DFT results

Q: What does HSE06 give for a C–C defect pair (C_B–C_B) in boron nitride [#216] (charge +1, spin 1/2, about Cs symmetry, nucleus: B with 4 N at 1.55 to 1.57 Å, 2.35 Å from the atom with the most spin, mean of 2 alike) (remark: in a test radical the isotropic part was over 25% off the all-electron value)?
A: The boron-11 hyperfine tensor eigenvalue closest to zero is 16.7 MHz, the intermediate-magnitude principal value of the ¹¹B hyperfine tensor is 18.3 MHz, the boron-11 HFC principal value (largest in magnitude) is 22.2 MHz and the core-polarization contribution to the ¹¹B isotropic hyperfine coupling constant is -0.80 MHz.